Calculations on an O atom (bonded to 3 In; 3.95 Å from the defect) at interstitial H (charge +1; as a hydroxyl; nearest metals Zn at 2.5 Å, In at 2.7 Å, Ga at 3.2 Å, Ga at 3.4 Å and Zn at 3.5 Å) in a-InGaZnO4 at a low density of 5.24 g/cm³ with r²SCAN (remark: not checked against measurements; a learned potential made the glass; without the cell's charged background, about 0.2 eV higher per unit of positive charge; with the core hole its sign may differ) yield a ΔEB(O 1s, initial state) with respect to the pristine-film O average of -0.43 eV and an initial-state O 1s core-level binding energy shift relative to the same atom in the defect-free structure of 0.06 eV.